Crystal; Symmetry; Case; Theory; Remark; Result
CaNiC2; Amm2; -; r²SCAN+rVV10; -; average volume per atom 12.3 Å³ per atom
Sc2S2Se; Immm, #71; -; revM06; -; theoretical min. direct gap 4.280 eV
HfTiVN3; P3m1; +1.6% biaxial strain in the (0001) plane; PBEsol+SOC; -; DOS near EF (about ±0.2 eV) 0.519 states/eV per atom
MgZn2S3; I-4m2, #119; -; r2SCAN meta-GGA; -; "unit-cell parameter a 3.868 Å; c lattice constant 16.45 Å; ρ_calc 3.389 g/cm3; mean nearest-neighbor separation 2.358 Å; minimum first-shell distance around S 2.342 Å; distance from S to its farthest first-shell neighbor 2.426 Å"
Ga3PAsSb; Cm, #8; -; HSE06 hybrid DFT; -; theoretical band gap 1.18 eV
TaMoCN; Pmm2, #25; -; PET-OMat-S (machine-learned potential); without LO-TO splitting; ω_max(Γ) 675 cm^-1
ordered Mg0.4Cd0.4Zn0.2Te; Imm2, #44; -; GGA-PBEsol; -; electron band mass 0.11 m0
SrGa2Se2Te2; Cccm, #66; -; GGA-PBEsol; doubtful: two programs disagree under PBEsol; harmonic mean of the directional hole effective masses 0.582 m0